crystal  space group  system  functional  remark  result
ZnCNi3  Pm-3m  +3% biaxial strain in the (001) plane  SCAN  -  electronic DOS in a window of about ±0.2 eV centered on the Fermi energy 0.771 states/eV per atom; energy relative to the unstrained structure 22.39 meV/atom; mean in-plane normal stress in the tension-positive convention 11.14 GPa
Ru2Pt  P63/mmc  on the lattice of Ru2Ni  PBE  -  electronic DOS in a window of about ±0.2 eV centered on the Fermi energy 0.971 states/eV per atom
Si5C3Ge2  P3m1  -  PBEsol  -  electronic DOS in a window of about ±0.2 eV centered on the Fermi energy 0.222 states/eV per atom
Pb2BiNbO6 (lead bismuth niobium oxide)  P4/mmm, tetragonal  -  PBEsol  -  electronic DOS in a window of about ±0.2 eV centered on the Fermi energy 0.213 states/eV per atom
lithium cuprate (Li2CuO2)  C2/c, monoclinic  -  PBEsol  -  electronic DOS in a window of about ±0.2 eV centered on the Fermi energy 0.687 states/eV per atom
Co3GeSi2Ti3  P-62m, hexagonal  [1-100] axis strained uniaxially by +1%  PBE  -  electronic DOS in a window of about ±0.2 eV centered on the Fermi energy 0.783 states/eV per atom; spin polarization ratio near the Fermi energy 2.60 %; highest spin moment of any atom 0.102 Bohr magnetons; energy relative to the unstrained structure 0.848 meV/atom; applied uniaxial stress (σ > 0 for tension) 2.075 GPa
WMo2CrN4 (tungsten molybdenum chromium nitride)  P3m1, trigonal  biaxially strained by -1.5% in the (0001) plane  PBEsol  doubtful  electronic DOS in a window of about ±0.2 eV centered on the Fermi energy 0.475 states/eV per atom
InSi  I-4m2, tetragonal  at 2 GPa  PBEsol  -  electronic DOS in a window of about ±0.2 eV centered on the Fermi energy 0.460 states/eV per atom; average band velocity magnitude at E_F 10.58 10⁵ m/s
TaNbP2  P-6m2  -  r2SCAN+rVV10  doubtful  electronic DOS in a window of about ±0.2 eV centered on the Fermi energy 0.641 states/eV per atom
Th-Rh compound ThRh2  P63/mmc, hexagonal  -  optB88-vdW  -  electronic DOS in a window of about ±0.2 eV centered on the Fermi energy 0.291 states/eV per atom
C5Si4Ta  R3m, rhombohedral  -  PW91  -  electronic DOS in a window of about ±0.2 eV centered on the Fermi energy 0.242 states/eV per atom
famatinite-type AsCu3Se4  -  [100] axis strained uniaxially by -1.5%  r²SCAN  -  electronic DOS in a window of about ±0.2 eV centered on the Fermi energy 0.251 states/eV per atom; energy relative to the unstrained structure 0.722 meV/atom; applied uniaxial stress (σ > 0 for tension) -0.690 GPa
CRu2Te  Pmn21, orthorhombic  biaxially strained by -1.6% in the (001) plane  PBE  -  electronic DOS in a window of about ±0.2 eV centered on the Fermi energy 0.595 states/eV per atom; energy relative to the unstrained structure 5.838 meV/atom; mean in-plane normal stress in the tension-positive convention -3.580 GPa
Cu-Al compound CuAl7  C2/m, monoclinic  biaxially strained by -2.4% in the (001) plane  r²SCAN  -  electronic DOS in a window of about ±0.2 eV centered on the Fermi energy 0.342 states/eV per atom; energy relative to the unstrained structure 10.65 meV/atom; mean in-plane normal stress in the tension-positive convention -4.427 GPa
anti-CdI2-type dititanium oxide  P-3m1, trigonal  +1.5% equibiaxial strain in (0001), other strain components zero  r2SCAN+rVV10  -  electronic DOS in a window of about ±0.2 eV centered on the Fermi energy 0.343 states/eV per atom
palladium monosilicide (PdSi)  P213, cubic  -  PBE  -  electronic DOS in a window of about ±0.2 eV centered on the Fermi energy 0.330 states/eV per atom